r2SCAN+rVV10 gives the etch step (*N)2(*NH)Ti(NH2) + HCl(g) → (*N)2(*NH)TiCl + NH3(g) (HCl replacing NH2; Ti in place of the reacting Si atom) on β-Si3N4(0001) with 6.0 NH2 and 6.0 NH per nm² (1.50 nm² cell) (remark: this method missed its lab check on barriers; a higher saddle may lie on the way; the saddle covers only a later part of the step; the saddle covers only part of the step) a reverse barrier height measured from the adsorbed product state of 0.12 eV.
binary-encounter-Bethe (BEB) theory on G0W0 levels//ωB97X-D3(BJ) gives gaseous RuClBr3 (name: tribromochlororuthenium) (remark: not checked against measurements) a peak electron-impact TICS of 21.5 Å² and an energy of the electron-impact ionisation cross-section maximum of 66 eV.
RPBE at r2SCAN's lattice predicts that S on C's site next to S on C's site in C in Fd-3m (charge +2, C3v symmetry, atom: the defect's S with the shorter distance to its nearest C, with 3 C and 1 S as neighbours) has an Einstein frequency along the stiffest axis (all other atoms fixed) of 730 cm⁻¹.
PBEsol on HSE06 geometries gives Y incorporated on the Zr sublattice next to C incorporated on the O sublattice in monoclinic zirconia in P2$_{1}$/c, no. 14 (charge +2, spin 1/2, on the O site with 3 Zr at a mean 2.09 Å, about C1 symmetry, nucleus: O with 4 Zr at 2.13 to 2.32 Å, 2.59 Å from the atom with the most spin) an a$_{iso}$(¹⁷O) of -6.25 MHz, an electron–nuclear dipolar coupling constant T for ¹⁷O (A∥ = A$_{iso}$ + 2T) of -2.21 MHz, a ¹⁷O C$_{Q}$ of -0.98 MHz and a Voronoi spin population of the atom of 0.019 electrons.
BEEF-vdW on rev-vdW-DF2 geometries predicts that an ordered monolayer of the phosphonic acid C2H7O3P (R-PO(OH)2 → RPO3H* + ½ H2, R = ethyl) on (110) face of bare tantalum (Γ = 4.35 molecules nm⁻², 1/cell) (remark: this kind of calculation missed its lab check; such changes were mostly too negative) has a work function change upon coating of -2.48 eV.
PBEsol on HSE06 geometries predicts that an O vacancy next to Ga incorporated on the Hf sublattice in HZO in Pc, no. 7 (polar orthorhombic phase, Hf and Zr in alternate (001) planes, charge +2, spin 1/2, on the O site with 2 Hf and 1 Zr at a mean 2.11 Å, about C1 symmetry, nucleus: O with 1 Ga at 1.93 Å and 2 Zr at 2.12 to 2.25 Å, 2.64 Å from the atom with the most spin) has an a$_{iso}$(¹⁷O) of -3.92 MHz, an electron–nuclear dipolar coupling constant T for ¹⁷O (A∥ = A$_{iso}$ + 2T) of -10.4 MHz, a ¹⁷O C$_{Q}$ of -2.63 MHz and a Voronoi spin population of the atom of 0.064 electrons.
r2SCAN+rVV10 predicts that the reaction Ge-S + HCl → Ge-Cl + H-S of one molecule with one Ge-S bond in amorphous GeS2 (at one 2.14 Å bond picked for a low product, with the attacked Ge bonded to 3 S, and the leaving S to 2 Ge at an angle of 104° to the bond) (remark: this method missed its lab check on reaction energies; a learned potential made the glass; the molecule splits at another bond first; the attacked bond doesn't fully break) has a Gibbs free energy of reaction at 25 °C with each gas at 1 bar of -0.37 eV, a Gibbs free energy of reaction at 400 °C with each gas at 1 bar of 0.21 eV and a Gibbs free energy of reaction at 900 °C with each gas at 1 bar of 0.95 eV.
detailed balance with unit sticking on optB88-vdW//rev-vdW-DF2 gives Al(Me-amd)Cl2 adsorbed on Al/Cu-terminated θ-CuAl2(101) (Me-amd: N,N'-dimethylacetamidinate) (remark: the same calculation in rev-vdW-DF2 missed its lab check on binding energies; some starts fell apart, so it may be short-lived) a base-10 logarithm of the desorption rate constant in s⁻¹ at 200 °C of 2.7, a base-10 logarithm of the desorption rate constant in s⁻¹ at 300 °C of 5.5 and a base-10 logarithm of the desorption rate constant in s⁻¹ at 400 °C of 7.5.
r2SCAN on r2SCAN+rVV10 geometries predicts that intact adsorbed PCl3 on pristine (010) facet of Pnma NiSi (smallest lattice constant b) (adsorption density 0.89 nm⁻²) (remark: the thin slab distorts; the surface is metastable, as it has a lower form; at best metastable, as a reacted form is lower) has a work function of the adsorbate-covered surface of 5.07 eV.
HISS predicts that aluminum on the zinc site near the interface of a-Al$_{2}$O$_{3}$ on a-InGaZn$_{4}$O$_{7}$ (1.5 Å into the amorphous InGaZn4O7 from interface 2, at a site bonded to 4 O, Fermi level at the VBM of amorphous InGaZn4O7, against fcc Al and hcp Zn) (remark: one site in one model; a hybrid's energy for a metal is a doubtful reference; not checked against measurements) has an E^f (q = +1) of -6.00 eV.
optB86b-vdW gives 4L GaS (AbbA/BccB/CbbC/BccB) (site letters run upward through the stack, cations lowercase and anions uppercase) (remark: not checked against measurements) a computed band gap E$_{g}$ of 1.80 eV.
GGA-PBEsol predicts that the band of the bend of CH bonded to two C (the 5th highest in wavenumber of 6 such; 3 modes per cell) at the reacting site after the step RuCp2 → Ru(C5H5)* + C5H5* on bare Al(111) (1.1 nm² cell) (remark: not checked against measurements; the product may have lower forms) has an out-of-plane IR intensity per cell of 0.6 km/mol.
HSE06 hybrid DFT predicts that a Ge vacancy near the interface of HfO2 on Ge(001) (4.7 Å into the Ge from interface 1, the upper (001) face of Ge against HfO2, at a site bonded to 4 Ge) (remark: one site in one model) has a total spin magnetisation in charge state +1 of 1 μB, a shortest distance between Ge atoms on opposite sides of the vacancy, charge state +1 of 3.44 angstrom and a largest Hirshfeld-projected spin on any one atom, an Ge atom, charge state +1 of 0.42 μB.
HSE06 on r2SCAN+rVV10 geometries predicts that Be-doped polar orthorhombic ZrO$_{2}$ (Pca2₁) with Be on 3.12% of cation sites and charge-compensating vacancies on 1.56% of O sites ((111) film biaxially strained by +2%, one Zr$_{31}$BeO$_{63}$ SQS, P reversal in 32 f.u., lowest path found, path unconstrained) (remark: not checked against measurements) has an activation barrier for ferroelectric switching of 20.2 meV per formula unit.
r2SCAN+rVV10 gives planar-constrained hexagonal h-AlN with 16.7% of the cations replaced by B and 16.7% by Lu (fully relaxed, single Al$_{32}$B$_{8}$Lu$_{8}$N$_{48}$ SQS) an Al effective coordination number of 3.8, an average bond length of Al of 1.901 angstrom, a B effective coordination number of 2.7, an average bond length of B of 1.470 angstrom, a Lu effective coordination number of 4.5 and an average bond length of Lu of 2.188 angstrom.
HSE06 hybrid DFT gives a H interstitial defect next to a H interstitial defect in zirconium silicate in I4$_{1}$/amd, no. 141 (charge -1, spin 1/2, about C1 symmetry, nucleus: H with 1 H at 0.74 Å and 2 Zr at 2.31 to 2.46 Å, part of the defect, 2.31 Å from the atom with the most spin) (remark: this charge is never the stable one) a weakest principal component of the ¹H hyperfine interaction of 10.3 MHz, a ¹H A-tensor principal component of second-largest magnitude of -18.2 MHz and a ¹H HFC A$_{zz}$ (principal value of largest magnitude) of -22.4 MHz.
rev-vdW-DF2 gives an ordered monolayer of the thiol C12H10S (R-SH → RS* + H*, R = biphenyl-4-yl, H* on a surface anion) on uncoated wurtzite-phase ZnO (10$\bar{1}$0) (Γ = 2.39 molecules nm⁻², 2/cell) (remark: not checked against measurements) an energy of reaction per attached molecule starting from the unfunctionalised substrate and the gas (negative if downhill) of -2.59 eV and a ΔE$_{rxn}$ per unit area (vs uncoated surface + gas, negative if exothermic) of -6.2 eV/nm².
PBE0-D3(BJ)//ωB97X-D3(BJ) predicts that the Ta(CH$_{3}$)Cl$_{4}$···In(CH$_{3}$)$_{2}$Cl product complex formed by gas-phase ligand exchange between TaCl$_{5}$ and In(CH$_{3}$)$_{3}$ (multiplicity: singlet) (remark: not checked against measurements) has an enthalpy minus the summed enthalpies of the isolated reactants, all at 298 K of -111.3 kJ/mol.
GGA-PBEsol predicts that perovskite CaTiO3 with 1 La for Ca and 1 Sc for Ti in 8 formula units (one quasi-random cell, stress-free, space group P1) (remark: not checked against measurements) has a lowest zone-centre optical mode frequency (40-atom cell, LO–TO splitting neglected) of 53 cm⁻¹ and a highest Γ-point optical phonon frequency (40-atom cell, without LO-TO splitting) of 785 cm⁻¹.
ωB97M-V/C-PCM//B3LYP-D4 gives the aqueous cleavage of the Si-O bond of Si(CH2OH)(OH)2-OSiH3 (a cluster model of a low-k film or a silane's monolayer) by acid hydrolysis with H3O⁺ (3 further explicit waters, etchant at 1 mol/L, associative path) (remark: this method missed its lab check; probably too high, as the hydronium must stay beside the bond) a reactant-complex free energy at 25 °C, referenced to the free reactants of 22.7 kJ/mol, a ΔG$_{IM}$ relative to the sum of the isolated reactants (adduct intermediate, T = 25 °C) of 75.3 kJ/mol and a free energy of the product complex with respect to the isolated reactants at 25 °C of 55.9 kJ/mol.
r2SCAN+rVV10 gives the reaction Si-CH3 + HBr → Si-Br + CH4 of one molecule with one Si-CH3 bond in organosilicate glass (SiCOH) with CH3/Si = 1/3 (Si$_{30}$C$_{10}$O$_{55}$H$_{30}$ model) (pre-reactive complex, one typical scissile bond (1.83 Å), attack at Si bearing 3 O and 1 C, leaving-group C attached to 3 H and 1 Si at 110°, 111° and 111° to the scissile bond) (remark: the glass is a bond-switching model) a Si–C distance (attacked atom to leaving atom) of 1.83 angstrom, a distance from the molecule-derived Br to the attacked Si site of 4.09 angstrom, a distance of the transferred hydrogen atom from the molecule's bromine atom of 1.46 angstrom and a C···H distance (leaving atom to transferred atom) of 3.00 angstrom.
TASK on r2SCAN geometries predicts that AlAs (F-43m) with Ge on 3.12% of the Al sites (6.8×10²⁰ cm⁻³) (periodic array of neutral dopants, at the undoped r2SCAN lattice, no spin-orbit coupling) (remark: not checked against measurements; one dopant per cell can't show mixed charge states) has a free carriers per dopant in the host bands of 0.00.
r2SCAN+rVV10 gives the reaction Hf-N + H2 → Hf-H + H-N of one molecule with one Hf-N bond in Hf$_{2}$Si$_{2}$O$_{5}$N$_{2}$ with an amorphous structure (attack on Hf bonded to 5 O and 3 N, cleaving one typical 2.46 Å bond to N that carries 1 Si and 3 Hf, at 94°, 94° and 127° to that bond) (remark: this method missed its lab check on reaction energies; a learned potential made the glass; other bonds change too; the search is unsure in glasses with a metal) a net reaction energy E$_{rxn}$ (reference: molecule in vacuum and empty glass matrix, negative values favorable) of 1.23 eV.
r2SCAN meta-GGA predicts that a Ga atom (bonded to 4 O at 1.81 to 1.88 Å) in amorphous In-Ga-Zn oxide (In:Ga:Zn = 3:2:1) (defect-free, quenched sample 3) (remark: such values missed their lab check; a learned potential made the glass; the sign means little, as η is near 1) has a ⁷¹Ga NMR quadrupolar coupling parameter C_Q of -12.2 MHz and a quadrupolar asymmetry of 0.97.
r2SCAN on HSE06 geometries gives O incorporated on the As sublattice next to Be incorporated on the Ga sublattice in zinc-blende gallium arsenide in F$\bar{4}$3m, no. 216 (charge -1, spin 1/2, about Cs symmetry, nucleus: As with 4 Ga at 2.46 Å, 6.21 Å from the atom with the most spin, mean of 2 alike) (remark: this charge is never the stable one; the isotropic part lacks core polarization; in a test radical the isotropic part was over 25% off the all-electron value) an isotropic part of the ⁷⁵As hyperfine interaction of 61.3 MHz and an axial component T of the As-75 hyperfine tensor (A∥ = a$_{iso}$ + 2T) of 5.69 MHz.
HSE06 hybrid DFT predicts that a N vacancy next to Ga incorporated on the Al sublattice in 2H-aluminum nitride (spin state with total moment 1 μB for defect charge +2 and 0 μB for defect charge +1) has a charge-state transition level (+/2+) referenced to the VBM of 0.85 eV and a charge-state transition level (+/2+) under the CBM of 4.75 eV.
PW6B95-D3(BJ)//ωB97X-D3(BJ) gives the reactant complex of the gas-phase protolysis Si(CH3)3(N(CH3)2) + CH3CH2OH → Si(CH3)3(OCH2CH3) + HN(CH3)2 (multiplicity: singlet) (remark: not checked against measurements) an enthalpy minus the summed enthalpies of the isolated reactants, all at 298 K of -25.8 kJ/mol.
RPBE + harmonic transition-state theory on rescaled r2SCAN geometries and vibrations predicts that C migration by the interstitial mechanism in TiSi2 in Cmcm (in the fastest direction, along [001]) (remark: not checked against measurements; most of the impurity would be trapped at vacancies, so a measured diffusivity would be lower) has a log10 diffusivity (m²/s, T = 100 °C) of -27.0, a log10 diffusivity (m²/s, T = 400 °C) of -17.6, a log10 diffusivity (m²/s, T = 800 °C) of -13.2, a diffusion E$_{a}$ (local Arrhenius slope, 400 °C) of 1.57 eV and a base-10 logarithm of the Arrhenius prefactor for diffusion in m²/s at 400 °C of -5.8.
r2SCAN on HSE06 geometries gives In on Ga's site next to a vacancy of Ga in β-Ga2O3 in C2/m (charge -2, spin 1/2, on the Ga site with 4 O at a mean 1.84 Å and the Ga site with 6 O at a mean 2.00 Å, about Cs symmetry) a total gallium spin population of -0.02 electrons, a total indium spin population of 0.00 electrons and a total oxygen spin population of 1.02 electrons.
r2SCAN meta-GGA gives interstitial Sn in MgO in Fm-3m (in the lowest form on its migration path) (remark: not checked against measurements) a minimum principal component of the elastic dipole tensor, charge state +2, Fermi level at the valence band maximum (positive for expansion) of 37.8 eV, an intermediate principal value of the elastic dipole tensor (positive = expansive) for charge state +2, Fermi level at the VBM of 37.8 eV and a most positive principal value of the elastic dipole tensor for charge state +2, Fermi level pinned at the VBM (positive for an expansive defect) of 46.2 eV.
DD-PBE0 on HSE06 geometries gives Ni on Sn's site in rutile SnO2 in P42/mnm (charge -2, spin 1, about D2h symmetry, nucleus: O with 3 Sn at 2.04 to 2.09 Å, 4.69 Å from the atom with the most spin, mean of 2 alike) an a$_{iso}$(¹⁷O) of -3.49 MHz, an electron–nuclear dipolar coupling constant T for ¹⁷O (A∥ = A$_{iso}$ + 2T) of -0.36 MHz, a ¹⁷O C$_{Q}$ of 6.37 MHz and a Voronoi spin population of the atom of 0.004 electrons.
r2SCAN+rVV10 predicts that RuCp2 adsorbed on TiN(111), with a full layer of F in the places of the next N (molecular adsorption, coverage 1.08 nm⁻²) (remark: an idealized termination) has a net Bader charge of the adsorbate of 0.02 e and a work function change upon adsorption of -0.05 eV.